DFT results

Compound  Case  Theory  Remark  Result
amorphous SiO<sub>2</sub> (OH/Si = 1/6, modeled as Si<sub>36</sub>O<sub>75</sub>H<sub>6</sub>)  one CH4 molecule, at one cell's lowest site, centred 3.3 Å from the nearest atom of the undisturbed glass, closest contact H to O 2.73 Å, at rest  r2SCAN+rVV10  the glass is a bond-switching model  harmonic wavenumber ν̃ of the 13th highest guest mode in a rigid glass matrix 110 cm⁻¹
amorphous SiOCN containing 11 atomic percent hydrogen (modeled as Si<sub>40</sub>O<sub>40</sub>N<sub>18</sub>C<sub>10</sub>H<sub>14</sub>)  one NH3 molecule, at one cell's bottleneck, in a ring of 10 Si, 4 C and 6 O atoms, centred 1.13 Å from the nearest atom of the undisturbed glass, closest contact H to H 1.95 Å, at the transition state  r2SCAN+rVV10  the glass is a bond-switching model  highest harmonic frequency of the guest (host atoms fixed) 3590 cm⁻¹; ω<sub>harm</sub> of the guest (2nd highest mode, fixed host) 3570 cm⁻¹; 3rd highest harmonic frequency of the guest (host atoms fixed) 3450 cm⁻¹; harmonic wavenumber ν̃ of the 4th highest guest mode in a rigid glass matrix 1640 cm⁻¹; harmonic wavenumber ν̃ of the 5th highest guest mode in a rigid glass matrix 1630 cm⁻¹; harmonic wavenumber ν̃ of the 6th highest guest mode in a rigid glass matrix 1110 cm⁻¹
amorphous Si4O5N2  one Kr atom, at one cell's lowest site, centred 2.68 Å from the nearest atom of the undisturbed glass, closest contact Kr to O 2.88 Å, at rest  r2SCAN+rVV10  a learned potential made the glass  highest harmonic frequency of the guest (host atoms fixed) 140 cm⁻¹; ω<sub>harm</sub> of the guest (2nd highest mode, fixed host) 60 cm⁻¹; 3rd highest harmonic frequency of the guest (host atoms fixed) 50 cm⁻¹
amorphous SiO2 of low density  one HF molecule, at one cell's bottleneck, in a ring of 11 Si and 11 O atoms, centred 2.4 Å from the nearest atom of the undisturbed glass, closest contact H to O 1.67 Å, at the transition state  r2SCAN+rVV10  the glass is a bond-switching model; one of the path's saddles is unconfirmed, so the barrier may be too low  highest harmonic frequency of the guest (host atoms fixed) 3630 cm⁻¹; ω<sub>harm</sub> of the guest (2nd highest mode, fixed host) 740 cm⁻¹; 3rd highest harmonic frequency of the guest (host atoms fixed) 590 cm⁻¹; harmonic wavenumber ν̃ of the 4th highest guest mode in a rigid glass matrix 230 cm⁻¹; harmonic wavenumber ν̃ of the 5th highest guest mode in a rigid glass matrix 130 cm⁻¹
a-Si:H (10% H, H<sub>12</sub>Si<sub>108</sub> cell)  one NH3 molecule, at one cell's lowest site, centred 2.37 Å from the nearest atom of the undisturbed glass, closest contact N to Si 2.13 Å, at rest  r2SCAN+rVV10  a learned potential made the glass  harmonic wavenumber ν̃ of the 7th highest guest mode in a rigid glass matrix 620 cm⁻¹; harmonic wavenumber ν̃ of the 8th highest guest mode in a rigid glass matrix 600 cm⁻¹; harmonic wavenumber ν̃ of the 9th highest guest mode in a rigid glass matrix 290 cm⁻¹; harmonic wavenumber ν̃ of the 10th highest guest mode in a rigid glass matrix 260 cm⁻¹; harmonic wavenumber ν̃ of the 11th highest guest mode in a rigid glass matrix 210 cm⁻¹; harmonic wavenumber ν̃ of the 12th highest guest mode in a rigid glass matrix 150 cm⁻¹
organosilica glass (SiCOH) with Si:CH3 = 3:2 (model composition Si<sub>27</sub>C<sub>18</sub>O<sub>45</sub>H<sub>54</sub>)  one CH4 molecule, at one cell's bottleneck, centred 1.98 Å from the nearest atom of the undisturbed glass, closest contact H to H 2.02 Å, at the transition state  r2SCAN+rVV10  the glass is a bond-switching model; one of the path's saddles is unconfirmed, so the barrier may be too low  harmonic wavenumber ν̃ of the 13th highest guest mode in a rigid glass matrix 140 cm⁻¹; harmonic wavenumber ν̃ of the 14th highest guest mode in a rigid glass matrix 110 cm⁻¹
hydrogenated amorphous carbon (a-C:H) with 36% H (modelled as C96H54)  one Ne atom, at one cell's bottleneck, centred 1.89 Å from the nearest atom of the undisturbed glass, closest contact Ne to H 1.99 Å, at the transition state  r2SCAN+rVV10  the glass is a bond-switching model  highest harmonic frequency of the guest (host atoms fixed) 270 cm⁻¹; ω<sub>harm</sub> of the guest (2nd highest mode, fixed host) 190 cm⁻¹
hydrogenated amorphous silicon carbonitride (a-SiCN:H, 21 at.% H, Si<sub>46</sub>N<sub>32</sub>C<sub>26</sub>H<sub>28</sub> cell)  one N2 molecule, at one cell's lowest site, centred 1.79 Å from the nearest atom of the undisturbed glass, closest contact N to H 2.41 Å, at rest  r2SCAN+rVV10  the glass is a bond-switching model; bonds of the glass change; for the intact gas, which may also react with the glass; counted from a lower form of the glass  highest harmonic frequency of the guest (host atoms fixed) 2470 cm⁻¹; ω<sub>harm</sub> of the guest (2nd highest mode, fixed host) 130 cm⁻¹; 3rd highest harmonic frequency of the guest (host atoms fixed) 110 cm⁻¹; harmonic wavenumber ν̃ of the 4th highest guest mode in a rigid glass matrix 90 cm⁻¹; harmonic wavenumber ν̃ of the 5th highest guest mode in a rigid glass matrix 70 cm⁻¹
hydrogenated amorphous silicon carbonitride (a-SiCN:H, 39 at.% H, Si<sub>36</sub>N<sub>22</sub>C<sub>28</sub>H<sub>54</sub> cell)  one N2 molecule, at one cell's lowest site, centred 3 Å from the nearest atom of the undisturbed glass, closest contact N to H 2.77 Å, at rest  r2SCAN+rVV10  the glass is a bond-switching model  highest harmonic frequency of the guest (host atoms fixed) 2490 cm⁻¹; ω<sub>harm</sub> of the guest (2nd highest mode, fixed host) 80 cm⁻¹; 3rd highest harmonic frequency of the guest (host atoms fixed) 70 cm⁻¹; harmonic wavenumber ν̃ of the 4th highest guest mode in a rigid glass matrix 60 cm⁻¹; harmonic wavenumber ν̃ of the 5th highest guest mode in a rigid glass matrix 40 cm⁻¹; harmonic wavenumber ν̃ of the 6th highest guest mode in a rigid glass matrix 40 cm⁻¹
FSG (SiOF) with 7 at.% F (modeled as Si<sub>36</sub>F<sub>8</sub>O<sub>68</sub>)  one NH3 molecule, at one cell's lowest site, centred 2.38 Å from the nearest atom of the undisturbed glass, closest contact N to Si 2.05 Å, at rest  r2SCAN+rVV10  the glass is a bond-switching model  highest harmonic frequency of the guest (host atoms fixed) 3520 cm⁻¹; ω<sub>harm</sub> of the guest (2nd highest mode, fixed host) 3500 cm⁻¹; 3rd highest harmonic frequency of the guest (host atoms fixed) 3400 cm⁻¹; harmonic wavenumber ν̃ of the 4th highest guest mode in a rigid glass matrix 1640 cm⁻¹; harmonic wavenumber ν̃ of the 5th highest guest mode in a rigid glass matrix 1620 cm⁻¹; harmonic wavenumber ν̃ of the 6th highest guest mode in a rigid glass matrix 1300 cm⁻¹
amorphous-phase MgSiO<sub>3</sub>  one H2 molecule, at one cell's lowest site, centred 2.22 Å from the nearest atom of the undisturbed glass, closest contact H to Mg 2.21 Å, at rest  r2SCAN+rVV10  a learned potential made the glass  highest harmonic frequency of the guest (host atoms fixed) 4260 cm⁻¹; ω<sub>harm</sub> of the guest (2nd highest mode, fixed host) 710 cm⁻¹; 3rd highest harmonic frequency of the guest (host atoms fixed) 520 cm⁻¹; harmonic wavenumber ν̃ of the 4th highest guest mode in a rigid glass matrix 470 cm⁻¹; harmonic wavenumber ν̃ of the 5th highest guest mode in a rigid glass matrix 420 cm⁻¹; harmonic wavenumber ν̃ of the 6th highest guest mode in a rigid glass matrix 190 cm⁻¹
glassy SiO_x at x = 1.75 (Si<sub>40</sub>O<sub>70</sub> structural model)  one H2 molecule, at one cell's bottleneck, in a ring of 7 Si and 5 O atoms, centred 1.91 Å from the nearest atom of the undisturbed glass, closest contact H to O 2.19 Å, at the transition state  r2SCAN+rVV10  the glass is a bond-switching model  highest harmonic frequency of the guest (host atoms fixed) 4460 cm⁻¹; ω<sub>harm</sub> of the guest (2nd highest mode, fixed host) 800 cm⁻¹; 3rd highest harmonic frequency of the guest (host atoms fixed) 450 cm⁻¹; harmonic wavenumber ν̃ of the 4th highest guest mode in a rigid glass matrix 390 cm⁻¹; harmonic wavenumber ν̃ of the 5th highest guest mode in a rigid glass matrix 360 cm⁻¹
phosphosilicate glass with one P to eight Si (modelled as Si32P4O74)  one NH3 molecule, at one cell's bottleneck, in a ring of 7 Si and 7 O atoms, centred 2.44 Å from the nearest atom of the undisturbed glass, closest contact H to O 2.03 Å, at the transition state  r2SCAN+rVV10  the glass is a bond-switching model  highest harmonic frequency of the guest (host atoms fixed) 3650 cm⁻¹; ω<sub>harm</sub> of the guest (2nd highest mode, fixed host) 3590 cm⁻¹; 3rd highest harmonic frequency of the guest (host atoms fixed) 3470 cm⁻¹; harmonic wavenumber ν̃ of the 4th highest guest mode in a rigid glass matrix 1660 cm⁻¹; harmonic wavenumber ν̃ of the 5th highest guest mode in a rigid glass matrix 1640 cm⁻¹; harmonic wavenumber ν̃ of the 6th highest guest mode in a rigid glass matrix 1060 cm⁻¹
amorphous-phase TiO<sub>2</sub>  one He atom, at one cell's lowest site, centred 2.41 Å from the nearest atom of the undisturbed glass, closest contact He to O 2.46 Å, at rest  r2SCAN+rVV10  a learned potential made the glass  highest harmonic frequency of the guest (host atoms fixed) 320 cm⁻¹; ω<sub>harm</sub> of the guest (2nd highest mode, fixed host) 270 cm⁻¹; 3rd highest harmonic frequency of the guest (host atoms fixed) 210 cm⁻¹
organosilica glass (SiCOH) with Si:CH3 = 3:1 (model composition Si<sub>30</sub>C<sub>10</sub>O<sub>55</sub>H<sub>30</sub>)  one triplet O2 molecule, at one cell's lowest site, centred 2.65 Å from the nearest atom of the undisturbed glass, closest contact O to H 2.66 Å, at rest  r2SCAN+rVV10  the glass is a bond-switching model; the search can miss sites where the gas takes an electron or reacts  highest harmonic frequency of the guest (host atoms fixed) 1640 cm⁻¹; ω<sub>harm</sub> of the guest (2nd highest mode, fixed host) 120 cm⁻¹; 3rd highest harmonic frequency of the guest (host atoms fixed) 100 cm⁻¹; harmonic wavenumber ν̃ of the 4th highest guest mode in a rigid glass matrix 80 cm⁻¹; harmonic wavenumber ν̃ of the 5th highest guest mode in a rigid glass matrix 50 cm⁻¹; harmonic wavenumber ν̃ of the 6th highest guest mode in a rigid glass matrix 40 cm⁻¹
organosilicate glass (SiCOH) with one methyl group to each Si (modelled as Si22C22O33H66)  one CO molecule, at one cell's bottleneck, centred 1.75 Å from the nearest atom of the undisturbed glass, closest contact C to H 2.43 Å, at the transition state  r2SCAN+rVV10  the glass is a bond-switching model; what the saddle joins is unconfirmed; the top is approximate, as no saddle converged  highest harmonic frequency of the guest (host atoms fixed) 2180 cm⁻¹; ω<sub>harm</sub> of the guest (2nd highest mode, fixed host) 190 cm⁻¹; 3rd highest harmonic frequency of the guest (host atoms fixed) 130 cm⁻¹; harmonic wavenumber ν̃ of the 4th highest guest mode in a rigid glass matrix 110 cm⁻¹; harmonic wavenumber ν̃ of the 5th highest guest mode in a rigid glass matrix 70 cm⁻¹
amorphous SiN:H containing 20 at.% hydrogen (modeled as Si<sub>44</sub>N<sub>62</sub>H<sub>26</sub>)  one Xe atom, at one cell's bottleneck, in a ring of 7 Si and 7 N atoms, centred 1.71 Å from the nearest atom of the undisturbed glass, closest contact Xe to H 2.51 Å, at the transition state  r2SCAN+rVV10  the glass is a bond-switching model; bonds of the glass change  highest harmonic frequency of the guest (host atoms fixed) 210 cm⁻¹; ω<sub>harm</sub> of the guest (2nd highest mode, fixed host) 150 cm⁻¹
amorphous-phase HfSiO<sub>4</sub>  one Ar atom, at one cell's lowest site, centred 3.23 Å from the nearest atom of the undisturbed glass, closest contact Ar to O 3.27 Å, at rest  r2SCAN+rVV10  a learned potential made the glass  highest harmonic frequency of the guest (host atoms fixed) 80 cm⁻¹; ω<sub>harm</sub> of the guest (2nd highest mode, fixed host) 50 cm⁻¹; 3rd highest harmonic frequency of the guest (host atoms fixed) 30 cm⁻¹
amorphous-phase Ga<sub>2</sub>O<sub>3</sub>  one H2O molecule, at one cell's lowest site, centred 2.24 Å from the nearest atom of the undisturbed glass, closest contact H to O 1.68 Å, at rest  r2SCAN+rVV10  a learned potential made the glass; for the intact gas, which may also react with the glass  highest harmonic frequency of the guest (host atoms fixed) 3390 cm⁻¹; ω<sub>harm</sub> of the guest (2nd highest mode, fixed host) 3330 cm⁻¹; 3rd highest harmonic frequency of the guest (host atoms fixed) 1610 cm⁻¹; harmonic wavenumber ν̃ of the 4th highest guest mode in a rigid glass matrix 780 cm⁻¹; harmonic wavenumber ν̃ of the 5th highest guest mode in a rigid glass matrix 690 cm⁻¹; harmonic wavenumber ν̃ of the 6th highest guest mode in a rigid glass matrix 600 cm⁻¹
amorphous-phase Ta<sub>3</sub>N<sub>5</sub>  one H2O molecule, at one cell's lowest site, centred 2.33 Å from the nearest atom of the undisturbed glass, closest contact H to N 2.20 Å, at rest  r2SCAN+rVV10  a learned potential made the glass; for the intact gas, which may also react with the glass  highest harmonic frequency of the guest (host atoms fixed) 3610 cm⁻¹; ω<sub>harm</sub> of the guest (2nd highest mode, fixed host) 3480 cm⁻¹; 3rd highest harmonic frequency of the guest (host atoms fixed) 1550 cm⁻¹; harmonic wavenumber ν̃ of the 4th highest guest mode in a rigid glass matrix 750 cm⁻¹; harmonic wavenumber ν̃ of the 5th highest guest mode in a rigid glass matrix 700 cm⁻¹; harmonic wavenumber ν̃ of the 6th highest guest mode in a rigid glass matrix 390 cm⁻¹
organosilicate glass (SiCOH) with CH2 as a quarter of its bridges (modelled as Si32C16O48H32)  one Ar atom, at one cell's bottleneck, in a ring of 8 Si, 2 C and 6 O atoms, centred 1.72 Å from the nearest atom of the undisturbed glass, closest contact Ar to H 2.66 Å, at the transition state  r2SCAN+rVV10  the glass is a bond-switching model  highest harmonic frequency of the guest (host atoms fixed) 200 cm⁻¹; ω<sub>harm</sub> of the guest (2nd highest mode, fixed host) 100 cm⁻¹
hydrogenated amorphous silicon carbide (SiC:H) with 42% H (modelled as Si40C44H60)  one CH4 molecule, at one cell's lowest site, centred 2.2 Å from the nearest atom of the undisturbed glass, closest contact H to H 1.89 Å, at rest  r2SCAN+rVV10  the glass is a bond-switching model  harmonic wavenumber ν̃ of the 7th highest guest mode in a rigid glass matrix 1330 cm⁻¹; harmonic wavenumber ν̃ of the 8th highest guest mode in a rigid glass matrix 1320 cm⁻¹; harmonic wavenumber ν̃ of the 9th highest guest mode in a rigid glass matrix 1310 cm⁻¹; harmonic wavenumber ν̃ of the 10th highest guest mode in a rigid glass matrix 330 cm⁻¹; harmonic wavenumber ν̃ of the 11th highest guest mode in a rigid glass matrix 310 cm⁻¹; harmonic wavenumber ν̃ of the 12th highest guest mode in a rigid glass matrix 310 cm⁻¹
amorphous SiBCN containing 8 atomic percent hydrogen (modeled as Si<sub>28</sub>B<sub>24</sub>N<sub>54</sub>C<sub>8</sub>H<sub>10</sub>)  one CO molecule, at one cell's lowest site, centred 3.12 Å from the nearest atom of the undisturbed glass, closest contact C to H 2.69 Å, at rest  r2SCAN+rVV10  the glass is a bond-switching model; for the intact gas, which may also react with the glass  highest harmonic frequency of the guest (host atoms fixed) 2200 cm⁻¹; ω<sub>harm</sub> of the guest (2nd highest mode, fixed host) 190 cm⁻¹; 3rd highest harmonic frequency of the guest (host atoms fixed) 160 cm⁻¹; harmonic wavenumber ν̃ of the 4th highest guest mode in a rigid glass matrix 130 cm⁻¹; harmonic wavenumber ν̃ of the 5th highest guest mode in a rigid glass matrix 90 cm⁻¹; harmonic wavenumber ν̃ of the 6th highest guest mode in a rigid glass matrix 70 cm⁻¹
amorphous sp²-bonded BN  one NH3 molecule, at one cell's bottleneck, in a ring of 8 B and 8 N atoms, centred 1.71 Å from the nearest atom of the undisturbed glass, closest contact H to B 1.95 Å, at the transition state  r2SCAN+rVV10  the glass is a bond-switching model; for the intact gas, which may also react with the glass; a lower path may be missing  harmonic wavenumber ν̃ of the 7th highest guest mode in a rigid glass matrix 650 cm⁻¹; harmonic wavenumber ν̃ of the 8th highest guest mode in a rigid glass matrix 530 cm⁻¹; harmonic wavenumber ν̃ of the 9th highest guest mode in a rigid glass matrix 470 cm⁻¹; harmonic wavenumber ν̃ of the 10th highest guest mode in a rigid glass matrix 400 cm⁻¹; harmonic wavenumber ν̃ of the 11th highest guest mode in a rigid glass matrix 300 cm⁻¹